First-principles data

r²SCAN predicts that the bcc W Σ11 (113)[1-10] symmetric tilt grain boundary containing B (preferred interstitial site, areal solute density 1/1.00 nm⁻²) (remark: this method missed its lab check) has a ΔE_seg from a bulk W interstitial site (negative = attractive) of -4.48 eV.